Computed values

| crystal | case | theory | remark | log10 of the uptake rate ratio of Mo(110) to SiOCH at 250 °C | log10 of the uptake rate ratio of Mo(110) to SiOCH at 350 °C |
|---|---|---|---|---|---|
| bare Mo(110) surface versus a methylated amorphous SiO₂ surface used to model SiOCH, with 2.8 Si-CH₃ and 1.4 OH per nm² | initial uptake of bis(ethylcyclopentadienyl)ruthenium after the inhibitor 3-hexyne (100 Pa; a full layer wherever it stays), precursor gas at 10 Pa | transition-state theory on optB88-vdW//r2SCAN+rVV10 (no better than guessing on published processes) | r2SCAN+rVV10 missed its lab check on sticking probabilities; first steps on ideal surfaces, not a film's selectivity; one patch of a glass that a learned potential made; the slab may have a lower form; this approach missed its lab check on selectivity; uptake on Mo(110) is rough; uptake on SiOCH may be too high | -0.3 | -1.1 |